| formula | symmetry | functional | result | measured |
|---|---|---|---|---|
| NaLaScNbO6 | R3, rhombohedral | r2SCAN | density 4.858 g/cm³; mean distance to the nearest neighbour 2.073 Å; lattice constant a 5.501 Å; lattice constant c 15.48 Å; mean distance from La to its 6 nearest neighbours 2.437 Å; mean distance from Sc to its 6 nearest neighbours 2.127 Å | - |
| ZrHfMo | P3m1 | r2SCAN | density 10.28 g/cm³; mean distance to the nearest neighbour 2.846 Å; lattice constant a 4.697 Å; lattice constant c 3.090 Å; mean distance from the Hf site to its 14 nearest neighbours 3.143 Å | - |
| PdCu4Sn | F-43m | PBEsol | density 9.867 g/cm³; mean distance to the nearest neighbour 2.559 Å; lattice constant a 6.859 Å; mean distance from the Pd site to its 16 nearest neighbours 2.874 Å | - |
| YAlV2O8 | I-4, tetragonal | r2SCAN | density 4.538 g/cm³; mean distance to the nearest neighbour 1.794 Å; lattice constant a 4.779 Å; lattice constant c 11.08 Å; mean distance from the Al site to its 8 nearest neighbours 2.157 Å | - |
| Mo2NiRh | Pmm2, orthorhombic | PBEsol | density 10.83 g/cm³; mean distance to the nearest neighbour 2.641 Å; lattice constant a 2.676 Å; lattice constant b 4.295 Å; lattice constant c 4.715 Å; mean distance from the Ni site to its 12 nearest neighbours 2.669 Å | - |
| LiCu6In | P-6m2, hexagonal | r2SCAN | density 8.090 g/cm³; mean distance to the nearest neighbour 2.568 Å; lattice constant a 5.284 Å; lattice constant c 4.271 Å; mean distance from the Li site to its 12 nearest neighbours 2.641 Å | - |
| AuInGe | F-43m, cubic | r2SCAN | density 9.577 g/cm³; mean distance to the nearest neighbour 2.787 Å; lattice constant a 6.436 Å; mean distance from the Au site to its 4 nearest neighbours 2.787 Å | - |
| ZrPd2 | I4/mmm, tetragonal | r2SCAN | density 9.801 g/cm³; mean distance to the nearest neighbour 2.815 Å; lattice constant a 3.444 Å; lattice constant c 8.685 Å; mean distance from the Zr site to its 14 nearest neighbours 3.011 Å | a = 3.4 Å (tI6) |
| ordered CaSn0.5Si0.5As2 | I-4, tetragonal | r2SCAN | density 4.084 g/cm³; mean distance to the nearest neighbour 2.523 Å; lattice constant a 6.930 Å; lattice constant c 8.918 Å; mean distance from the Ca site to its 4 nearest neighbours 2.959 Å | - |
| Ca4La2AlInO2 | I4/mmm | r2SCAN | density 4.244 g/cm³; mean distance to the nearest neighbour 2.651 Å; lattice constant a 6.868 Å; lattice constant c 10.15 Å; mean distance from Al to its 12 nearest neighbours 3.486 Å; mean distance from In to its 12 nearest neighbours 3.486 Å | - |
| ordered CdSe0.5Te0.5 | P4/mmm, tetragonal | r2SCAN | density 6.986 g/cm³; mean distance to the nearest neighbour 2.948 Å; lattice constant a 4.169 Å; lattice constant c 5.901 Å; mean distance from the Cd site to its 6 nearest neighbours 2.949 Å | - |
| KBC | P6_3/mmc, hexagonal | r2SCAN | density 2.964 g/cm³; mean distance to the nearest neighbour 2.052 Å; lattice constant a 2.857 Å; lattice constant c 9.815 Å; mean distance from the K site to its 18 nearest neighbours 2.923 Å | - |
| Y3RuNi2 | P4/mmm, tetragonal | r2SCAN | density 6.966 g/cm³; mean distance to the nearest neighbour 2.914 Å; lattice constant a 3.378 Å; lattice constant c 10.14 Å; mean distance from the Ni site to its 14 nearest neighbours 3.119 Å | - |
| Y2CoGe3 | Cm, monoclinic | r2SCAN | density 6.577 g/cm³; mean distance to the nearest neighbour 2.528 Å; lattice constant a 10.50 Å; lattice constant b 4.155 Å; lattice constant c 6.957 Å; β of the conventional cell 130.8 ° | - |
| W3Cu2 | I4/mmm, tetragonal | r2SCAN | density 15.78 g/cm³; mean distance to the nearest neighbour 2.627 Å; lattice constant a 3.164 Å; lattice constant c 14.28 Å; mean distance from the W site to its first shell of neighbours 2.816 Å | - |
| GaAl4P2N3 | C2, monoclinic | r2SCAN | density 3.378 g/cm³; mean distance to the nearest neighbour 2.005 Å; lattice constant a 10.60 Å; lattice constant b 4.804 Å; lattice constant c 7.589 Å; β of the conventional cell 134.2 ° | - |